Calculations on a-In0.52Sn0.28Zn0.2O1.54 with r2SCAN with HSE06's shift (remark: a learned potential made the glass) yield a refractive index at 633 nm of 2.096. With r2SCAN with HSE06's shift, we obtain for amorphous Zn57Si22Sn21 oxide (remark: a learned potential made the glass) a refractive index at 633 nm of 1.886. With r2SCAN with HSE06's shift, we obtain for a-In2O3-SiO2-Ga2O3 (37.4 mol% SiO2 and 12.2 mol% Ga2O3, balance In2O3) (remark: a learned potential made the glass) a refractive index at 633 nm of 1.913. Calculations on a-In2O3-SnO2-HfO2 (34.2 mol% In2O3 and 21.5 mol% HfO2, balance SnO2) with r2SCAN with HSE06's shift (remark: a learned potential made the glass) yield a refractive index at 633 nm of 2.072.